DFT results

* amorphous phase of In-Ga-Zn-O with 1:2:1 cation stoichiometry, Zn atom (bonded to 4 O; 2.35 Å from the defect) at interstitial H (charge +1; as a hydroxyl; nearest metals Zn at 2.4 Å, Ga at 2.4 Å, In at 2.4 Å, Ga at 2.8 Å and In at 2.8 Å): HSE06 on r2SCAN geometries (remark: such values missed their lab check; a learned potential made the glass) ⁶⁷Zn C_Q -25.5 MHz
* ruthenium (Ru) (P6_3/mmc), freestanding 0.64 nm thick membrane with (0001) surface orientation, made, 3 atomic layers, with 7.9 N atoms/nm² adsorbed in an ordered layer on the top face, 300 K, current along [1-100]: r2SCAN (remark: not checked against measurements) ballistic electrical conductance per unit width with a rigid -0.2 eV shift of the Fermi level 11.5 G₀/nm, ballistic electrical conductance per unit width with a rigid -0.1 eV shift of the Fermi level 12.5 G₀/nm, ballistic electrical conductance per unit width with a rigid +0.1 eV shift of the Fermi level 11.9 G₀/nm, ballistic electrical conductance per unit width with a rigid +0.2 eV shift of the Fermi level 11.7 G₀/nm
* ZrAl3 (I4/mmm), (001) surface, outer planes as cut: Al2/Al/Zr/Al2 at depths of 0.0/2.2/2.3/4.3 Å, axes: 4.0 × 4.0 × 17.3 Å: r2SCAN+rVV10//rev-vdW-DF2 (remark: not checked against measurements) work function φ 4.26 eV [expt.: ZrAl3 (phase not stated): work function 3.31 eV (1400 K, approximate)]
* amorphous In-Zn oxide (In:Zn = 1:3), H atom (neighbours Zn at 1.58 Å (which has 3 O), In at 1.99 Å (5 O), Zn at 2.23 Å (3 O); nearest O at 2.77 and 2.83 Å; H at 2.15 Å) at an O vacancy holding two H (charge 0; as two H on metals; the missing O was bonded to 1 In and 3 Zn; nearest metals Zn at 1.9 Å, Zn at 2.1 Å, Zn at 2.2 Å, In at 2.3 Å and Zn at 3.0 Å): r2SCAN (remark: such values missed their lab check, which had only other elements; a learned potential made the glass) ²H quadrupole coupling constant C_Q 0.067 MHz, electric field gradient asymmetry parameter 0.42
* iridium monosilicide (IrSi) (Pnma), free-standing [001] NW (diameter 0.59 nm), 12 atoms per repeat, as Ir6Si6: RPBE on rescaled r2SCAN geometries (remark: partly reconstructed from the ideal cut; its moments gain little, and may vanish with more k-points) Fermi-level DOS per atom 0.420 states/(eV atom)
* N dangling bond (backed by three Ga) with added H near the interface of SiO2 on the polar faces of Al0.25Ga0.75N, 1.1 Å into the Al0.25Ga0.75N from interface 2, the N face, (000-1), of Al0.25Ga0.75N against SiO2: HISS (remark: one site in one model; one charge is only metastable; a lower structure may be missing; the same calculation in HSE06 missed its lab check) E(+2/+1) − EV, with EV of Al0.25Ga0.75N -0.09 eV
* ZrO2(s) (P21/c), etch reaction ZrO2(s) + 4 Hacac(g) → Zr(acac)4(g) + 2 H2O(g): r2SCAN+rVV10 overall reaction energy, normalised to the number of atoms removed -0.08 eV
* bare MgO(100), surface Mg atom (bonded to 5 O, and to N of the adsorbate; 0.2 Å above the adsorbate-free surface's top heavy atom; one of 3 alike) beside intact adsorbed Ti(NMe2)4, coverage 0.71 per nm²: r2SCAN ΔSCF on r2SCAN+rVV10 geometries (remark: its lab check passed, but had no case like this) magnesium 2p3/2 core-electron binding energy shift (ΔCEBE) from the same level in the substrate 0.37 eV, initial-state component of the Mg 2p3/2 binding energy shift with respect to the substrate line 0.34 eV, ΔBE_final(Mg 2p3/2) vs. substrate peak 0.03 eV
* Si2H6 adsorbed on Rh(111) with an Cl precoverage of 6.0 nm⁻², 1.01 nm² cell: r2SCAN+rVV10//rev-vdW-DF2 (remark: the same calculation in rev-vdW-DF2 missed its lab check on clean surfaces; it may split as it lands; the slab's lower magnetic state isn't used) energy of adsorption (negative = exothermic) -0.37 eV
* ZnMe2 adsorbed on amorphous HfO2 with 6.7 OH per nm², coverage 0.84 per nm², intact: r2SCAN+rVV10 (remark: one small patch, and a learned potential made the glass) sum of the net atomic Bader charges over the adsorbate -0.05 e, vacuum level shift upon adsorption 0.38 eV
* am-InGaZnO4, Zn atom (bonded to 4 O; 2.47 Å from the defect) at interstitial H (charge -1; as H on metal; nearest metals Zn at 1.6 Å, In at 2.0 Å, Zn at 2.5 Å, Zn at 2.5 Å and Ga at 3.0 Å): LAK on r2SCAN geometries (remark: such values missed their lab check; a learned potential made the glass; usually not the lowest form at this charge) ⁶⁷Zn C_Q 18.7 MHz
* fluorinated w-ZnO(10-10) (11.9 F/nm²), reaction Zn* + 2 F* + H(Me2amd)(g) → Zn vacancy + ZnF(Me2amd)(g) + HF(g) (Me2amd = N,N'-dimethylacetamidinate) at a top Zn atom (originally bonded to 4 F and 1 O), 1.34 nm² cell: r2SCAN+rVV10 (remark: this method missed its lab check on which materials etch; the surface is metastable, as it has a lower form) overall reaction energy, normalised to the number of atoms removed 2.62 eV